DFT results

SrMnPdAs2(100) (I-4m2), 4.2 Å film | DFT (PBEsol) | valence band maximum below the vacuum level: 4.54 eV
IrCo4 (I4/mmm), neutral hydrogen at an interstitial site, 25-atom cell | DFT (r2SCAN) | mean density of states in a window of roughly ±0.4 eV centred on EF: 0.963 states/eV per atom | spin polarization near the Fermi level: -51.91 % | net spin magnetization integrated over the cell: 39.2 Bohr magnetons | maximum site-projected spin moment: 1.916 Bohr magnetons
TiP2O6F2 (P-3m1) | rVV10 | volume: 13.0 Å³/atom
Zr3Au3Cu2(10-10) (P-62m), 11.9 Å film | DFT (r2SCAN) | E_surf: 1.73 J/m2
BiInO3 (Pna21), (100) surface, 11.9 Å film | PBEsol+D3 | valence band maximum below the vacuum level: 6.03 eV
MnRh2TeO8 (P2/m), neutral O vacancy (next to 1 Mn, 1 Rh and 1 Te), 24-atom cell, from the pure elements | DFT (PBEsol) (remark: doubtful) | defect formation enthalpy ΔHf: 2.64 eV
ordered InSe0.5S0.5 (P63mc), neutral vacant selenium site (site 1 of 2), 48-atom cell | DFT (LDA) | calculated max. energy gap near EF: 0.567 eV | calculated energy gap between occupied and unoccupied states: 0.567 eV
blue gold (AuIn2), (311) surface, 7.9 Å film | hybrid DFT (HSE06) | WF: 4.24 eV
RbLiBr2 (Immm) | DFT (PBEsol) | Voigt–Reuss–Hill shear modulus: 5.24 GPa | Hill Young's modulus EH: 14.23 GPa | νH: 0.359 | polycrystalline P-wave velocity: 2.638 km/s
Ce2N2Se(11-20) (P-3m1), 7.8 Å film | hybrid DFT (HSE06) | valence band maximum below the vacuum level: 4.80 eV
double perovskite Sr2AlTaO6 (Fm-3m), yttrium replacing strontium, 12.5% Y | DFT (r2SCAN) | a: 7.769 Å | avg. dopant–NN distance (12 neighbors): 2.681 Å | relative change in volume per atom: -0.699 %
BaCuBSe3(100) (C2/m), 5.1 Å film | rev-vdW-DF2 | electron affinity (EA): 3.14 eV
SrAu2SnS4 (I222) | MVS | harmonic mean of the directional hole effective masses: 0.446 m₀
Ca2Nb2O7 (Fd-3m) | DD-r²SCANH | calculated max. energy gap near EF: 3.484 eV | calculated energy gap between occupied and unoccupied states: 3.484 eV; vs lab value: Ca2Nb2O7 (phase not stated): band gap 4.3 eV (powder)
ScCu4Ga3O8 (P2/m), Si substituting for Ga (site 3 of 3), 1 in 6 | DFT (r2SCAN) | calculated max. energy gap near EF: 1.103 eV | calculated energy gap between occupied and unoccupied states: 0.000 eV
LuScO3(100) (Pnma), 5.6 Å film | HSE12 (remark: doubtful: it includes the strain energy of another functional's geometry) | E_surf: 1.47 J/m2
Ta3NbAs4Se4 (C2) | hybrid DFT (HSE06) (remark: doubtful: the cell and its end members may not have kept one structure) | ΔH_mix relative to TaAsSe (Immm) and NbAsSe (Immm): -1.569 meV per atom
CaMgSbI (R-3m) | DFT (LDA) (remark: doubtful: it includes the strain energy of another functional's geometry) | E_form: -1.20 eV/atom
TaPt2Ni (Pmmn) | DFT (r2SCAN) | mean density of states in a window of roughly ±0.4 eV centred on EF: 0.529 states/eV per atom
La6Ge3I5 (P-1), neutral vacant iodine site (site 1 of 3), 28-atom cell | DFT (r2SCAN) | avg. 1NN radial relaxation around the defect (+ outward, − inward): 0.095 Å | maximum displacement of a host atom from its unrelaxed position: 0.097 Å
Sc2Te3(11-20) (R-3), 10.6 Å film | DFT (PBEsol) | valence band maximum below the vacuum level: 5.36 eV
Ca3Al2O6 (I4/mmm) | hybrid DFT (HSE06) | calculated band gap: 4.21 eV
ScZr4In5(101) (P4/mmm), 9.3 Å film | HSE03 | mean density of states in a window of roughly ±0.2 eV centred on EF: 0.583 states/eV per atom
ordered In0.5Al1.5O3 (Cm) | DFT (LDA) (remark: doubtful: it includes the strain energy of another functional's geometry) | E_form: -2.90 eV/atom